Simulation summary

LDA on r2SCAN+rVV10 geometries gives a free-standing (001) film of 6 cation layers cut from non-polar orthorhombic (Pbcn) HfO2 (indexed on a 4.9 × 5.7 × 5.2 Å cell, with 1 H2O taken up on each face per 28 Å² cell) (remark: not checked against measurements; sensitive to the arrangement of H) an unsigned vacuum potential jump ΔV_vac between opposite faces of 0.01 eV.
PBEsol on r2SCAN+rVV10 geometries gives a free-standing (101)-cut membrane of rutile-structured SnO2 (P42/mnm) comprising 6 cationic layers (with 1 HF taken up on each face per 27 Å² cell) (remark: not checked against measurements; sensitive to the arrangement of H) an unsigned vacuum potential jump ΔV_vac between opposite faces of 0.00 eV.
LDA on r2SCAN+rVV10 geometries gives a vacuum-separated ZrO2 (101) slab containing 5 cation planes and constructed from the tetragonal structure (space group P42/nmc) (indexed on a 3.6 × 3.6 × 5.2 Å cell, with 2 H2O taken up on each face per 45 Å² cell) (remark: not checked against measurements; sensitive to the arrangement of H) an unsigned vacuum potential jump ΔV_vac between opposite faces of 0.00 eV.
r2SCAN+rVV10 gives a vacuum-separated Hf0.5Zr0.5O2 (101) slab containing 6 cation planes and constructed from the tetragonal structure (space group P42/nmc) (indexed on a 3.6 × 3.6 × 5.2 Å cell, Hf and Zr in alternate planes, with 2 H2O taken up on each face per 45 Å² cell) (remark: not checked against measurements; sensitive to the arrangement of H) an unsigned vacuum potential jump ΔV_vac between opposite faces of 0.16 eV and an IP − IP_bare (each from the bulk valence band edge and averaged over both faces) of -0.53 eV.
LDA on r2SCAN+rVV10 geometries gives a freestanding (11-20)-oriented film of wurtzite ZnO (P63mc, 10 cation layers thick) (with 3 HF taken up on each face per 29 Å² cell) (remark: not checked against measurements; sensitive to the arrangement of H) an unsigned vacuum potential jump ΔV_vac between opposite faces of 0.00 eV.
r2SCAN on r2SCAN+rVV10 geometries gives a free-standing (001) film of 6 cation layers cut from brookite (Pbca) TiO2 (indexed on a 9.2 × 5.4 × 5.1 Å cell, with 5 H2O taken up on each face per 50 Å² cell) (remark: not checked against measurements; some molecules are loosely bound and turn easily; sensitive to the arrangement of H) an unsigned vacuum potential jump ΔV_vac between opposite faces of 0.74 eV.